Computed values

Crystal, Space group, System, Functional, Remark, Result
ordered Ge₀.₅Si₅.₅C, Cm, "neutral C vacancy (VC) (site 1 of 2), calculated in a cell of 28 atoms", r2SCAN meta-GGA, doubtful: a label or description may not fit the structure that was computed, mean outward NN displacement Δr around the defect -0.250 Å
NiCo₃P₄, Pm, "neutral P vacancy (VP) (next to 5 Co and 1 Ni), calculated in a cell of 32 atoms", r2SCAN meta-GGA, -, mean outward NN displacement Δr around the defect 0.131 Å; largest atomic shift in the host crystal 0.180 Å
TiW6, R-3m, "neutral W-on-Ti antisite, 28-atom cell", r2SCAN meta-GGA, -, mean outward NN displacement Δr around the defect -0.012 Å; largest atomic shift in the host crystal 0.015 Å
Nb₂TiGe₂, P4/mbm, "neutral Nb vacancy (VNb), calculated in a cell of 30 atoms", r2SCAN meta-GGA, -, mean outward NN displacement Δr around the defect -0.128 Å; largest atomic shift in the host crystal 0.217 Å
Sn₃InTi₁₂, Pmmm, "neutral Ti vacancy (VTi) (site 4 of 5), calculated in a cell of 32 atoms", r2SCAN meta-GGA, -, mean outward NN displacement Δr around the defect -0.001 Å; largest atomic shift in the host crystal 0.159 Å
Zn2Cr3GaSe8, R-3m, "neutral Cr vacancy, 28-atom cell", r2SCAN meta-GGA, not the ground state, mean outward NN displacement Δr around the defect 0.046 Å; largest atomic shift in the host crystal 0.270 Å
Cd2SSe, P3m1, "neutral S-on-Cd antisite (next to 4 S), 32-atom cell", r2SCAN meta-GGA, -, mean outward NN displacement Δr around the defect -0.016 Å; largest atomic shift in the host crystal 0.117 Å
Sn₂CuAu, P-3m1, "neutral Cu vacancy (VCu) (next to 1 Au, 1 Cu and 6 Sn), calculated in a cell of 36 atoms", r2SCAN meta-GGA, -, mean outward NN displacement Δr around the defect -0.072 Å; largest atomic shift in the host crystal 0.099 Å
Al₇Ni₂Co₅, P-1, "neutral antisite Al on the Co sublattice (AlCo) (site 1 of 3), calculated in a cell of 28 atoms", r2SCAN meta-GGA, doubtful: the result may have an error that comes from the set-up or the analysis, mean outward NN displacement Δr around the defect 0.036 Å
ordered AlP₀.₆₂₅Sb₀.₃₇₅, Amm2, "neutral Sb vacancy (VSb) (site 1 of 2), calculated in a cell of 32 atoms", r2SCAN meta-GGA, -, mean outward NN displacement Δr around the defect -0.290 Å; largest atomic shift in the host crystal 0.667 Å
V₃Ti₂ZrC₆, P-1, "neutral Ti vacancy (Vac_Ti), calculated in a cell of 24 atoms", r2SCAN meta-GGA, -, mean outward NN displacement Δr around the defect 0.055 Å; largest atomic shift in the host crystal 0.156 Å
AlInPSb, P2₁/m, "neutral Al vacancy (VAl), calculated in a cell of 32 atoms", DFT (PBEsol), -, mean outward NN displacement Δr around the defect 0.044 Å; largest atomic shift in the host crystal 0.440 Å